{"formula": "Ge2SeTe", "case": "two-dimensional crystal, uniaxial strain of -1% in the sheet plane, transverse to the shortest primitive vector", "xc": "GLLB-SC", "orientationally averaged effective hole mass (harmonic average) [m0]": 0.163}